Computed values

compound & symmetry & case & lab value & theory & remark & result \\
\hline
MgSn$_{5}$ & No. 189 & - & - & r²SCAN & - & density of states within about 0.2 eV of the Fermi level 0.494 states/eV per atom \\
YCuAl & C2/m & - & - & vdW-DF2 & - & density of states within about 0.2 eV of the Fermi level 0.643 states/eV per atom \\
SrRuO$_{3}$ & No. 140 & -1% uniaxial strain along [001] & unstrained SrRuO3 (perovskite, Pnma): ordered moment = 1.4 μB (for Ru, neutron diffraction) & AM05 & - & density of states within about 0.2 eV of the Fermi level 0.572 states/eV per atom; spin polarisation near the Fermi level -14.39 %; largest spin moment on one atom 1.057 μB \\
Zr$_{4}$B$_{2}$TeSe & No. 187 & - & - & TPSS & - & density of states within about 0.2 eV of the Fermi level 0.503 states/eV per atom \\
W$_{2}$NiAl$_{3}$ & No. 166 & - & - & OFR2 & - & density of states within about 0.2 eV of the Fermi level 0.412 states/eV per atom \\
ordered Ta$_{0.5}$Nb$_{2.5}$Co & No. 139 & - & - & MS-PBEl & - & density of states within about 0.2 eV of the Fermi level 1.052 states/eV per atom \\
TaAgInSn & No. 47 & - & - & PBEsol & - & density of states within about 0.2 eV of the Fermi level 0.630 states/eV per atom; mean Fermi velocity 4.428 10⁵ m/s; shear modulus (Hill average) 32.34 GPa; Young's modulus (Hill average) 88.92 GPa; Drude plasma energy (mean over directions) 5.415 eV; resistivity times mean free path, ρλ (mean over directions) 10.97 10⁻¹⁶ Ω m² \\
NbAlCo$_{4}$ & No. 216 & - & - & LDA & - & density of states within about 0.2 eV of the Fermi level 1.228 states/eV per atom \\
Ta$_{3}$CuAl$_{2}$ & No. 10 & - & - & PBEsol & - & density of states within about 0.2 eV of the Fermi level 0.522 states/eV per atom; shear modulus (Hill average) 65.03 GPa; Young's modulus (Hill average) 173.4 GPa; Drude plasma energy (mean over directions) 4.539 eV; resistivity times mean free path, ρλ (mean over directions) 12.64 10⁻¹⁶ Ω m²; Poisson's ratio (Hill average) 0.334 \\
Mn$_{6}$N & No. 162 & +1.6% biaxial strain in the (0001) plane & - & r²SCAN+rVV10 & - & density of states within about 0.2 eV of the Fermi level 1.022 states/eV per atom; energy relative to the unstrained cell 8.122 meV/atom; mean in-plane stress, positive in tension 8.011 GPa \\
Mg2ScPd & F-43m & - & - & rev-vdW-DF2 & - & density of states within about 0.2 eV of the Fermi level 0.784 states/eV per atom; mean Fermi velocity 4.007 10⁵ m/s \\
Cu2As & Fm-3m & on the lattice of Rh2As & - & LDA & - & density of states within about 0.2 eV of the Fermi level 0.385 states/eV per atom; mean Fermi velocity 8.097 10⁵ m/s \\
MoV$_{2}$N & No. 129 & - & - & rSCAN & - & density of states within about 0.2 eV of the Fermi level 0.621 states/eV per atom \\
Ru$_{2}$Si & No. 139 & on the lattice of Pt2Si & - & PBEsol & - & density of states within about 0.2 eV of the Fermi level 1.247 states/eV per atom; mean Fermi velocity 4.580 10⁵ m/s; Drude plasma energy (mean over directions) 7.284 eV; Drude plasma energy (in the basal plane) 7.518 eV; Drude plasma energy (along c) 6.794 eV; resistivity times mean free path, ρλ (mean over directions) 5.111 10⁻¹⁶ Ω m² \\
Cu$_{2}$PSe$_{4}$ & No. 121 & - & - & r²SCAN+rVV10+SOC & - & density of states within about 0.2 eV of the Fermi level 0.784 states/eV per atom \\
Ca$_{2}$Co$_{2}$Ge$_{2}$C & No. 12 & - & - & HSE12s & - & density of states within about 0.2 eV of the Fermi level 0.405 states/eV per atom \\
VCr$_{3}$B$_{2}$ & No. 42 & +1.6% uniaxial strain along [001] & - & HISS & - & density of states within about 0.2 eV of the Fermi level 0.342 states/eV per atom; energy relative to the unstrained cell 4.520 meV/atom; uniaxial stress, positive in tension 9.472 GPa \\
Zr$_{2}$VFe$_{3}$ & No. 166 & at 4 GPa & - & LDA & doubtful: the result may owe much to the strain of another method's geometry & density of states within about 0.2 eV of the Fermi level 1.140 states/eV per atom; spin polarisation near the Fermi level -11.85 %; largest spin moment on one atom 1.247 μB \\
MoIr & No. 38 & - & - & r²SCAN & - & density of states within about 0.2 eV of the Fermi level 0.702 states/eV per atom \\
CoAg$_{2}$Cu & No. 123 & - & - & optPBE-vdW & - & density of states within about 0.2 eV of the Fermi level 0.838 states/eV per atom; mean Fermi velocity 3.258 10⁵ m/s; spin polarisation near the Fermi level -63.49 %; largest spin moment on one atom 1.767 μB \\
Zr4CN3 & R-3m & at 9 GPa & - & vdW-DF3-opt1 & - & density of states within about 0.2 eV of the Fermi level 0.294 states/eV per atom \\
Y$_{2}$Al$_{2}$Se & No. 166 & - & - & PBEsol & doubtful: the average over energy may be far from the value at the Fermi level itself, and can even change the other way & density of states within about 0.2 eV of the Fermi level 0.301 states/eV per atom \\
PtNi3Ge2 & P4mm & - & - & mBEEF & - & density of states within about 0.2 eV of the Fermi level 0.231 states/eV per atom \\
Ca2La4Sn2AsN & I4/mmm & - & - & MS0 & - & density of states within about 0.2 eV of the Fermi level 0.559 states/eV per atom \\